Simulation summary

Calculations on the band of the Si-O stretch of OH bonded to Hf and Si (one mode per cell) at the reacting site after the step O-HfCl3* + tBuOH → O-HfCl2(OtBu)* + HCl (earlier: HfCl4 binds at O-H and loses Cl as HCl) on (101) surface of α-cristobalite SiO₂ with 4.9 Q³ silanols/nm² (1.6 nm² cell) with DFT-PBEsol (remark: the product may have lower forms) yield a mean bond distance of the stretching bonds of 1.682 Å.